Calculated properties

polar orthorhombic (Pca21) Hf0.25Zr0.75O2 with Mg on 3.12% of the cation sites and compensating vacancies on 1.56% of the O sites, relaxed lattice parameters and positions (zero stress), one Zr24Hf7MgO63 SQS, no configurational averaging / HSE06 (remark: not checked against measurements) / calculated band gap Eg (counting any defect levels) 5.23 eV
Ge-Si bond breaking by H2O, with assistance from H3PO4, in the water-solvated GeH(OH)2-SiH3 cluster model of SiGe, direct mechanism with no adduct intermediate, 3 additional explicit waters, etchant concentration 1 mol/L / ωB97M-V/SMD//B3LYP-D4 (remark: this method missed its lab check; ωB97M-V's barriers for Ge and SiGe are far above those from measured etch rates) / effective activation Gibbs energy at 25 °C (maximum rise above the lowest preceding minimum, reactants included) 165.7 kJ mol⁻¹ / log₁₀(k_TST/s⁻¹) per bond (25 °C, [etchant] = 1 M) -16.2 / log10 of the dilute-limit bimolecular TST rate constant per bond in M⁻¹ s⁻¹ at 25 °C -16.2
the aqueous cleavage of the Ge-Ge bond of Ge(GeH3)(OH)2-GeH3 (a cluster model of germanium) by OH⁻, 6 further explicit waters, etchant at 1 mol/L, associative path / LC-ωPBE-D3(BJ)/SMD//B3LYP-D4 (remark: this method missed its lab check) / ΔG(separated reactants → reactant complex) at 25 °C 3.7 kJ mol⁻¹ / first transition-state free energy with respect to infinitely separated reactants (germanium–oxygen bond formation and hydrogen transfer, 25 °C) 31.8 kJ mol⁻¹ / Gibbs energy change from the separated reactants to the first intermediate (adduct) at 25 °C 15.3 kJ mol⁻¹ / G(TS2) − G(separated reactants) for the Ge–Ge bond-breaking step at 25 °C 72.9 kJ mol⁻¹ / free energy of intermediate 2, with the bond cleaved and a new group on the centre, relative to the isolated reactants at 25 °C 61.9 kJ mol⁻¹ / Gibbs free energy of TS3 (H transfer) relative to the separated reactants at 25 °C 74.3 kJ mol⁻¹
amorphous In-Ga-Zn-O (In:Ga:Zn = 2:1:3), O atom (bonded to 1 Ga and 4 Zn; 2.67 Å from the defect) at interstitial H (charge -1; as H on metal; nearest metals Zn at 1.6 Å, Zn at 1.7 Å, Ga at 2.5 Å, Zn at 2.5 Å and Ga at 3.0 Å) / LAK on r2SCAN geometries (remark: such values missed their lab check; a learned potential made the glass; usually not the lowest form at this charge) / ¹⁷O quadrupole coupling constant (C_Q) -1.02 MHz
antiferrodistortive strontium titanate, substitutional Cr impurity at the Ti site, charge +1, spin 1/2, about C1 symmetry, nucleus: Sr with 12 O at 2.65 to 2.95 Å, 3.31 Å from the atom with the most spin / HSE06 (remark: some of the distortion may be the host's own; the isotropic part lacks core polarization) / a_iso(⁸⁷Sr) -0.32 MHz / b(⁸⁷Sr) (hyperfine convention A∥ = a + 2b) -0.13 MHz
cleavage of the SiH2-Si backbond by NH2O⁻ in water on an edge of the H-capped Si10 cage model of Si(100), 1 M etchant, 3 more waters treated explicitly, associative channel / LC-ωPBE-D3(BJ)/SMD//B3LYP-D4 (remark: this method missed its lab check) / ΔG(separated reactants → reactant complex) at 25 °C 26.8 kJ mol⁻¹ / ΔG_TS1 relative to the sum of the isolated reactants (Si–O bond making, T = 25 °C) 28.9 kJ mol⁻¹ / Gibbs energy change from the separated reactants to the first intermediate (adduct) at 25 °C 12.5 kJ mol⁻¹ / G(TS2) − G(separated reactants) for the Si–Si bond-breaking step at 25 °C 59.7 kJ mol⁻¹ / free energy of intermediate 2, with the bond cleaved and a new group on the centre, relative to the isolated reactants at 25 °C 26.8 kJ mol⁻¹ / ΔG(INT3) vs. separated reactants (bond broken, new group on the center, 25 °C) 68.4 kJ mol⁻¹
SiMe3Cl adsorbed on bare WC(0001), ending in W, coverage 1.14 per nm², reacted: split into SiC3H9 (on W) and Cl (on W), 1 Si-Cl bond opened / rev-vdW-DF2 (remark: the same calculation in r2SCAN+rVV10 missed its lab check; other products may be lower) / adsorption energy with surface reaction, referenced to the gas-phase molecule (exothermic negative) -2.21 eV
gaseous GeMeI2, name: diiodo(methyl)germanium / G0W0@ωB97X-D3(BJ)//ωB97X-D3(BJ) (remark: not checked against measurements) / ionisation energy of occupied level 13, counted from the highest, degenerate levels grouped 16.5 eV / ionisation energy of occupied level 14, counted from the highest, degenerate levels grouped 20.9 eV / ionisation energy of occupied level 15, counted from the highest, degenerate levels grouped 21.7 eV / ionisation energy of occupied level 16, counted from the highest, degenerate levels grouped 23.0 eV
an N vacancy near the interface of Si3N4 on the polar faces of GaN, 5.1 Å into the amorphous Si3N4 from interface 1, the Ga face, (0001), of GaN against Si3N4 / r2SCAN (remark: one site in one model; shallow levels aren't counted; includes a wider rearrangement of the stack; its rebonding leaves an atom further out short of a bond) / preferred charge state in the p-type limit (Fermi level at the GaN VBM) 3 e / favored charge state under n-type-limit conditions, EF = EC of GaN 0.00 e
amorphous In-Ga oxide (In:Ga = 1:2), Ga atom (bonded to 4 O at 1.79 to 1.91 Å), defect-free, quenched sample 8 / r2SCAN (remark: such values missed their lab check; a learned potential made the glass; the sign means little, as η is near 1) / ⁷¹Ga NMR quadrupolar coupling parameter C_Q 11.8 MHz / electric field gradient asymmetry parameter 0.92
shorted metal-ferroelectric-metal structure of Pca2_1 ZrO2(001) with Ti-terminated TiN(111) as top and bottom electrodes, 8 cation planes thick, rock-salt TiN strained to fit the film, abrupt single-domain model, polarization counted from cubic fluorite, with 1/2 O added for each outermost cation at its top interface / RPBE on r2SCAN+rVV10 geometries (remark: not checked against measurements; a band edge is near the Fermi level in r2SCAN+rVV10, so carriers may spill into the film; electrons in the film probably pin an interface's barrier) / change in mean electron barrier of both interfaces on polarization reversal (Pup − P_down) 0.20 eV
baddeleyite-type hafnium oxide, substitutional F impurity at the O site neighboring a substitutional Lu impurity at the Hf site, O site in a shell of 3 Hf, mean radius 2.08 Å, charge states +1 and 0 with net moments of 1 μB and 0 μB respectively / HISS (remark: the host also self-traps holes; from an extrapolated curve; such barriers missed their lab check, and real ones can be far lower) / classical h⁺ capture barrier (CCD curve crossing, q_initial = 0) 0.08 eV / Marcus activation energy for hole capture by the defect in charge state 0 0.08 eV
amorphous In-Ga-O with In:Ga = 2:1, O atom (bonded to 2 In and 1 Ga; 3.13 Å from the defect) at interstitial H (charge -1; as a hydroxyl; nearest metals In at 2.6 Å, In at 2.6 Å, In at 2.6 Å, Ga at 2.8 Å and In at 2.9 Å) / HSE06 on r2SCAN geometries (remark: such values missed their lab check; a learned potential made the glass; it may ionize in a larger cell; metals trap two of the electrons, and in HSE06 such forms are almost never as stable as charge +1) / ¹⁷O quadrupole coupling constant (C_Q) 5.02 MHz
reaction [Sc(H2O)7]³⁺ + C6H4O2²⁻ ⇌ [Sc(C6H4O2)(H2O)4]⁺ + 3 H2O in aqueous solution, ligand, in any protonation state: catecholate / ωB97M-V/C-PCM//B3LYP-D4 with no outer waters (remark: the same calculation in ωB97M-V/SMD missed its lab check) / log K for binding at 25 °C 54.7
Al_4 on single-layer MoSe2, prior to any reaction with the substrate / HSE06+D3(BJ)//r2SCAN+rVV10 (remark: the same calculation in r2SCAN+rVV10 missed its lab check) / heaped or upright form energy, taken relative to the flat-lying form 0.74 eV
reaction Rh(CH2CHCHCH2)(Cp)* → Rh(CH2CHCCH2)(Cp)* + H* on Rh(211) precovered with 7.9 NH per nm², A = 1.78 nm² / RPBE//rev-vdW-DF2 / transition-state level on the energy profile, with the gas-phase reactant as zero 2.70 eV
aqueous conversion of [Ti(C4H3O5)(OH)3]²⁻ (distorted octahedral, singlet, ligand bound by 1 alcohol O and 2 carboxyl O) to [Ti(C4H3O5)(OH)3(H2O)]²⁻ (octahedral, singlet, ligand bound by 1 alcohol O and 1 carboxyl O), balanced by liquid water; ligand, in any protonation state: L-malate / LC-ωPBE-D3(BJ)/SMD//B3LYP-D4 with no outer waters (remark: not checked against measurements) / change in standard Gibbs free energy at 25 °C 21.4 kJ mol⁻¹
clean In0.5Ga0.5As(110), surface Ga atom (bonded to 3 As, and to N of the adsorbate; 0.6 Å below the adsorbate-free surface's top heavy atom) beside intact adsorbed NH3, coverage 0.69 × 10¹⁴ cm⁻² / r2SCAN ΔSCF on r2SCAN+rVV10 geometries (remark: its lab check passed, but had no case like this; the alloy is an ordered stand-in) / Ga 2p3/2 BE shift from the substrate signal 0.04 eV / initial-state contribution to the Ga 2p3/2 core-level shift relative to the substrate peak -0.26 eV / final-state contribution to the Ga 2p3/2 core-level shift relative to the substrate peak 0.30 eV
the reaction SiH3CH3* → SiH2CH3* + H* on Si-terminated CoSi2(111) precovered with 5.4 Co per nm², 1.12 nm² cell / r2SCAN+rVV10//rev-vdW-DF2 (remark: the same calculation in rev-vdW-DF2 missed its lab check on clean surfaces' barriers; the saddle has no imaginary mode on a rigid slab; may include the slab's own magnetism; the top lies below the separated reactants or products) / transition-state level on the energy profile, with the gas-phase reactant as zero -1.77 eV
amorphous In-Zn-O with In:Zn = 2:1, In atom (bonded to 5 O at 2.08 to 2.24 Å), quenched, defect-free, sample ID 4 / r2SCAN (remark: such values missed their lab check, which had only other elements; a learned potential made the glass) / ¹¹⁵In C_Q 323 MHz / electric field gradient asymmetry parameter 0.12
β-Ga2O3 (C2/m), Si on Ga's site next to Ti on Ga's site, charge +1, spin 1/2, on the Ga site with 4 O at a mean 1.84 Å and the Ga site with 6 O at a mean 2.00 Å, about Cs symmetry, nucleus: Ga with 6 O at 1.93 to 2.08 Å, 3.07 Å from the atom with the most spin, mean of 2 alike / r2SCAN on HSE06 geometries (remark: the isotropic part lacks core polarization; in a test radical the isotropic part was over 25% off the all-electron value) / A_iso(⁶⁹Ga) 218 MHz / Ga-69 dipolar hyperfine constant A_dip (A∥ = A_iso + 2A_dip) 1.26 MHz
amorphous SiO2 with 4.1 OH per nm², C atom (in C2H5OSb; bonded to 2 H, O and C) of the adsorbed product of the step O-H* + O-Sb(OEt)2* → (O)2Sb(OEt)* + EtOH (earlier: Sb(OEt)3 binds at O-H and loses OEt as EtOH), coverage 0.69 per nm² / r2SCAN on r2SCAN+rVV10 geometries (remark: one small patch, and a learned potential made the glass; the surface is metastable, as it has a lower form; the product may have lower forms) / Bader effective charge of carbon in the ground state 0.51 e
amorphous In-Zn oxide (In:Zn = 5:1), O atom (bonded to 2 In and 2 Zn at 1.99 to 2.30 Å), defect-free, quenched sample 7 / HSE06 on r2SCAN geometries (remark: such values missed their lab check; a learned potential made the glass) / ¹⁷O quadrupole coupling constant (C_Q) 4.02 MHz
clean Si(001)-2×1 at an in-plane strain of −1.5%, neutral Te atom on Si's site, surface supercell of 2.29 nm² / rev-vdW-DF2//r2SCAN+rVV10 (remark: r2SCAN+rVV10 missed its lab check; includes a rearrangement of the surface; may include the trapping of the dopant's carrier) / surface-layer segregation energy, referenced to the ninth layer, negative if favourable -3.31 eV / E(layer 3, under a dimer row) − E(layer 9) -0.73 eV / E(layer 4, under a dimer row) − E(layer 9) -1.11 eV
2H-aluminum nitride, substitutional Li impurity at the Al site, charge -1, spin 1/2, about C3v symmetry, nucleus: Al with 4 N at 1.89 to 1.91 Å, 2.83 Å from the atom with the most spin / r2SCAN on HSE06 geometries / e²qQ/h of ²⁷Al 2.17 MHz / Voronoi spin population of the atom -0.003 electrons
4H-silicon carbide (P6_3mc), antisite Si on the C sublattice neighboring an O interstitial, 4H polytype, charge -1, spin 1/2, on the hexagonal site of C, about Cs symmetry, nucleus: C with 4 Si at 1.86 to 1.89 Å, 3.28 Å from the atom with the most spin / r2SCAN on HSE06 geometries (remark: this charge is never the stable one; in a test radical the isotropic part was over 25% off the all-electron value) / carbon-13 contact hyperfine coupling 31.6 MHz / ¹³C anisotropic hyperfine parameter b (A∥ = a + 2b) 4.80 MHz
clean rutile TiO2(110) surface, surface Ti atom (bonded to 5 O, and to N of the adsorbate; 1.0 Å below the adsorbate-free surface's top heavy atom) beside the adsorbed product of the step NH3 → NH2* + H* (NH3 dissociates at a bond to H), coverage 0.87 × 10¹⁴ cm⁻² / PBEsol ΔSCF on r2SCAN+rVV10 geometries (remark: the product may have lower forms; less sure, as electrons probably drifted into a level that the hole pulls down; less sure for a transition metal in a compound) / Ti 2p3/2 BE shift from the substrate signal 0.10 eV
c-boron nitride, substitutional Si impurity at the B site, spin-polarized, total moment 1 μB at charge state 0 and 0 μB at charge state -1 / HSE06 (remark: one charge is never the lowest (negative U); the carrier changes its orbital on the way; from an extrapolated curve; such barriers missed their lab check, and real ones can be far lower) / classical barrier for electron capture at charge state 0 (configuration-coordinate diagram) 0.94 eV / Marcus barrier for electron capture in charge state 0 0.80 eV / Marcus activation energy for hole capture by the defect in charge state -1 0.41 eV
transition state for the gas-phase protolysis reaction Rh(CH3O)F5 + CH3OH → Rh(CH3O)2F4 + HF, doublet reaction channel / ωB97X-D3(BJ) / imaginary-mode wavenumber (magnitude) 693 cm-1 / net charge of the first reactant fragment from Hirshfeld population analysis -0.16 e / fragment spin population of reactant 1 1.02
molybdenum mononitride (Pnma), one F atom captured by the N monovacancy, F with 6 Mo and 2 N neighbors / r2SCAN+rVV10 on rescaled r2SCAN geometries (remark: not checked against measurements) / binding energy of interstitial fluorine to the vacancy excluding ZPE (positive for attraction) 3.79 eV / trapping energy of interstitial fluorine at the vacancy (positive if trapping is favourable, including r2SCAN zero-point energy) 3.82 eV
intermediate in the gas-phase exchange of ligands between Co(CH2CHCH2)(CO)3 and Al(CH3)3 to give Co(CH3)(CO)3 and Al(CH2CHCH2)(CH3)2, S = 0, new bonds formed and old bonds not yet broken / ωB97X-D3(BJ) / Al–C distance (bond formed in the reaction) 2.39 Å / Mayer bond order (MBO) of the Al–C bond created during the reaction 0.58
near-interface O vacancy in GeO2/Ge(111), a-GeO2 side, 1.4 Å from interface 1, site with 2 Ge nearest neighbors / r2SCAN (remark: one site in one model; one charge is only metastable; not converged with the cell's size; the same calculation in HSE06 missed its lab check) / (+2/+1) charge transition level above the Ge VBM -0.46 eV / (+1/0) charge transition level above the Ge VBM -1.65 eV